Compound	System	Theory	Remark	Result
(101) surface of α-cristobalite SiO$_{2}$ with a single-silanol density of 4.9 nm⁻²	S atom (in a molecule with no bond to the surface; bonded to H and C; accepting an H bond from O) of intact adsorbed PhSH, adsorbed at a surface density of 0.61 × 10¹⁴ per cm²	r²SCAN+rVV10	-	S–H bond length 1.35 Å; S–C bond length 1.76 Å; r(H···A) as hydrogen-bond acceptor from O–H 2.53 Å; vertical distance above the highest heavy atom of the adsorbate-free surface 2.2 Å
bare W(110)	S atom (bonded to H and C, and to 2 W of the surface) of intact adsorbed HexSH, coverage 0.88 per nm²	r²SCAN+rVV10	at best metastable, as a reacted form is lower	S–H bond length 1.36 Å; S–C bond length 1.84 Å; minimum S–W bond distance to the substrate 2.42 Å; max. S-W bond length (adsorbate-substrate) 2.43 Å; vertical distance above the highest heavy atom of the adsorbate-free surface 2.0 Å